Calculated properties

compound & space group & system & functional & result \\
\hline
GeO$_8$Si$_2$Sn & Pm, No. 6 & - & GGA-PBEsol & mean electron mass 0.33 electron masses \\
(110)-oriented F$_6$K$_2$MgMn surface & C2/m, No. 12 & 12.4 Å slab & HSE03 & electron affinity 0.91 eV \\
BiCa$_2$NbO$_6$ & Amm2, No. 38 & Pb-on-Ca substitution (PbCa), sublattice concentration 1/8 & HSE & calculated widest gap near the Fermi level 4.173 eV; calculated gap between filled and empty levels 4.173 eV \\
(110)-oriented GeO$_4$Si surface & C222$_1$, No. 20 & 15.2 Å slab & DFT-LDA & electron affinity 4.55 eV \\
FeNi & - & (101) thin film, approximately 10 Å thick, {111} in cubic notation, with manganese replacing the outermost iron & r²SCAN & net moment 1.97 μB per atom \\
Al$_3$InN$_6$Sc$_2$ & Cm, No. 8 & neutral N vacancy (VN) (next to 2 Al, 2 In and 2 Sc), supercell size: 36 atoms & DFT-LDA & calculated widest gap near the Fermi level 1.054 eV; calculated gap between filled and empty levels 0.000 eV \\
(010)-oriented BiCuSeTe surface & Pmc2$_1$, No. 26 & 4.4 Å slab & PW91 & electron affinity 3.83 eV \\
Al$_3$GaO$_8$Pb$_2$ & P1, No. 1 & - & GGA-PBEsol & energy of formation -2.34 eV per atom \\